When RbCoO2 (I-42d, no. 122) is calculated with r²SCAN+U, the D_calc is 4.56 g/cc. Experimentally, RbCoO2 (orthorhombic, Pbca) has a density of 4.46 g/cm³ (powder, directly measured, not X-ray density).
When 2H-WS2 is calculated with r²SCAN+rVV10, the D_calc is 6.96 g/cc, the formation energy with respect to competing phases is 24 meV atom⁻¹ and the atomization energy per atom is 5.74 eV/atom. Experimentally, WS2 (P63/mmc) has a density of 7.5 g/cm³ (tungstenite, hexagonal, 283 K) and a cohesive energy of 5.78 eV per atom.